Simulation summary

compound & space group & method & remark & result & measured \\
\hline
UNiSb & F$\bar{4}$3m & PBE & - & density 10.64 g/cm³; cohesive energy 4.89 eV/atom; states at Fermi level 1.444 per eV per atom & - \\
SbAsCl2F6 & Pmmn, orthorhombic & r2SCAN+D4 & - & computed least direct gap 4.01 eV & - \\
Ba$_{2}$Co$_{2}$O$_{5}$ & Cc & r2SCAN+U & - & density 5.53 g/cm³ & - \\
NaTlPbO$_{2}$ & C2/m & HSE06 & - & computed band gap 1.50 eV & - \\
Mn$_{4}$Co$_{8}$Sb$_{3}$As & Pm$\bar{3}$m & r2SCAN & - & formation energy -0.16 eV per atom & - \\
Ag$_{3}$ReO$_{5}$ & R$\bar{3}$ & r2SCAN & - & density 6.41 g/cm³; energy above competing phases 157 meV/atom; cohesive energy 4.21 eV/atom; states at Fermi level 0.10 per eV per atom & - \\
Li5GeN3 & Pmmn & r2SCAN+rVV10 & - & formation energy -0.63 eV per atom & - \\
K$_{2}$AgCuF$_{6}$ & P2$_{1}$/c & r2SCAN & - & volume 14.5 Å³ per atom & - \\
ScNiBeN & P4/nmm & PBE & - & bulk modulus 156 GPa & - \\
LiOsSi & P4/nmm & r2SCAN & - & volume 17.2 Å³ per atom & - \\
Mg(OH)2 & Cm & vdW-DF-cx & - & formation energy -1.77 eV per atom & Mg(OH)2 (trigonal, P-3m1): formation enthalpy -924.7 kJ/mol, or -1.917 eV/atom (298 K) \\
TiVF$_{6}$ & Fm$\bar{3}$m & r2SCAN+U & - & formation energy -3.44 eV per atom & - \\
Na$_{2}$ZnO$_{2}$ & P2$_{1}$/c & r2SCAN & - & density 3.68 g/cm³; cohesive energy 3.40 eV/atom & - \\
NaSmS$_{2}$ & R$\bar{3}$m & HSE06 & 4f levels left out & computed least direct gap 3.76 eV & - \\
Hg3S2Cl2 & C222 & r2SCAN & - & density 6.22 g/cm³; energy above competing phases 27 meV/atom; cohesive energy 1.93 eV/atom & Hg3S2Cl2 (corderoite (α), cubic, I213): density 6.89 g/cm³ \\
Na$_{2}$CuBi & Cmcm & r2SCAN & - & formation energy -0.27 eV per atom & - \\